{"compound": "HgZn2SeTe2", "space_group": "P3m1", "system": "I substituting for Se (next to 4 Zn), 1 in 6", "method": "PET-OMat-S+D3(BJ) (machine-learned potential)", "energy of substitution [eV]": 0.3}
{"compound": "Pd6CuAg3Sb2", "space_group": "Cm", "method": "GGA-PBEsol", "mean density of states in a window of roughly ±0.4 eV centred on E_F [states/eV per atom]": 0.385, "mixing energy relative to Pd₃Ag₂Sb and Pd₃Cu₂Sb in the Cmmm structure [meV per atom]": 11.81}
{"compound": "ordered Sr₀.₅Ca₀.₅Si₂ (100) surface", "space_group": "I4̄m2, #119", "system": "6.5 Å thick layer", "method": "HSE", "electron work function [eV]": 3.6}
{"compound": "Fe₅Co₄Ni (101) surface", "space_group": "P4/m, #83", "system": "10.3 Å thick layer", "method": "HSEsol", "mean density of states in a window of roughly ±0.2 eV centred on E_F [states/eV per atom]": 0.214, "spin polarization near the Fermi level [%]": 12.15, "highest spin moment of any atom [Bohr magnetons]": 3.386}